Simulation summary

Si(OH)₃-SiH₃ + HO₂⁻ reaction in water (Si–Si bond oxidation, silicon cluster model), no extra waters treated explicitly, 1 molar etchant, oxidation in multiple steps
functional: ωB97M-V/SMD//B3LYP-D4
remark: this method missed its lab check; with so few waters the separated reactants lie too high, so the etchant seems too reactive
free energy of activation ΔG_act (25 °C, max. rise from reactants or any prior minimum): 30.8 kJ mol⁻¹
log10 of the reaction rate per bond in 1/s from the Eyring equation at 25 °C with 1 M etchant: 7.4